Sc2AlN3 (C2/m)
functional: M06-HF
calculated band gap: 6.9 eV

Na2SrBr4 (C2/m)
functional: r²SCAN
static dielectric constant: 6

γ′-trinickel aluminide (Pm3̄m, cubic), (001) biaxial strain, ε = +0.8%
functional: GGA-PBEsol
lowest optical phonon at the zone centre (negative if imaginary): 208.3 cm⁻¹

Ti8Zn3Pt (C2/m)
functional: r²SCAN
mean distance from Pt to its 8 nearest neighbours: 2.747 Å
mean distance from Zn to its 8 nearest neighbours: 2.741 Å

rhombohedral Ca₂In₄S₇O (R3m, rhombohedral)
functional: SevenNet-0+D3(BJ) (machine-learned potential)
highest zone-centre vibration of the computed cell: 383.2 cm⁻¹
energy of mixing from CaIn2O4 and CaIn2S4 in the Fd-3m structure: 49.16 meV/atom

trigonal W₄Nb₂C₃Si₃ (P3m1, trigonal)
functional: r²SCAN
formation energy: -0.1 eV/atom

orthorhombic InSbS₃ (Cmc2₁, orthorhombic), under uniaxial strain of -2.4% in the [010] direction
functional: r2SCAN+D3(BJ)
energy relative to the unstrained cell: 1.767 meV/atom
uniaxial stress, positive in tension: -1.054 GPa

hexagonal CePdBi (P6₃/mmc, hexagonal), cell parameters taken from CePdSb
functional: GGA-PBEsol
density of states within about 0.2 eV of the Fermi level: 2.653 states/eV per atom
spin polarisation near the Fermi level: 91.88 %
largest spin moment on one atom: 0.866 μB